First-principles data

- amorphous HfO2 with 6.7 OH per nm², reaction O-H* + SiPh(OMe)3 → O-SiPh(OMe)2* + MeOH (SiPh(OMe)3 = trimethoxy(phenyl)silane), 1.19 nm² cell, gas at 10 Pa: transition-state theory on rev-vdW-DF2//r²SCAN+rVV10 (remark: not checked against measurements; one patch of a glass that a learned potential made) Arrhenius activation energy of desorption of the gaseous product (250 °C) 0.46 eV, log10 of the rate constant of desorption of the gaseous product in s⁻¹ (250 °C) 12.0
- methylated amorphous SiO2 (a model of SiOCH), with 2.8 Si-CH3 and 1.4 OH per nm², reaction O-H* + SiPh(OMe)3 → O-SiPh(OMe)2* + MeOH (SiPh(OMe)3 = trimethoxy(phenyl)silane), 1.45 nm² cell, gas at 10 Pa: transition-state theory on HSE06-D3(BJ)//r²SCAN+rVV10 (remark: not checked against measurements; one patch of a glass that a learned potential made; the slab may have a lower form) Arrhenius activation energy of desorption of the gaseous product (250 °C) 0.32 eV, log10 of the rate constant of desorption of the gaseous product in s⁻¹ (250 °C) 12.3
- amorphous Al2O3 film surface with an areal OH density of 7.2/nm², reaction O-H* + AlMe2(OiPr) → O-AlMe2* + iPrOH (AlMe2(OiPr) = isopropoxodimethylaluminium) at a full inhibitor layer of (dimethylamino)trimethylsilane (bound by SiMe3(NMe2) + H* → SiC3H9* + C2H7N; 2.7 per nm²), supercell area 1.11 nm², p_gas = 10 Pa: transition-state theory on optB88-vdW//r²SCAN+rVV10 (remark: not checked against measurements; one patch of a glass that a learned potential made; the slab has a lower form; with estimated vibrations) Arrhenius activation energy of desorption of the gaseous product (250 °C) 0.86 eV, log10 of the rate constant of desorption of the gaseous product in s⁻¹ (250 °C) 9.8
- amorphous Si3N4 with 4.3 NH2 and 4.3 NH per nm², reaction N-H* + Ru(EtCp)2 → N-Ru(EtCp)* + EtCpH (Ru(EtCp)2 = bis(ethylcyclopentadienyl)ruthenium) at a full inhibitor layer of methanesulfonic acid (bound by MeSO3H + NH2* → CH3SO3* + NH3; 3.4 per nm²), less one molecule per cell,, 1.16 nm² cell, gas at 10 Pa: transition-state theory on ωB97M-V//r²SCAN+rVV10 (remark: not checked against measurements; its edge-sharing tetrahedra may be unusually reactive; one patch of a glass that a learned potential made; the separated products may be too high; the slab has a lower form; with estimated vibrations) Arrhenius activation energy of desorption of the gaseous product (250 °C) 1.02 eV, log10 of the rate constant of desorption of the gaseous product in s⁻¹ (250 °C) 8.6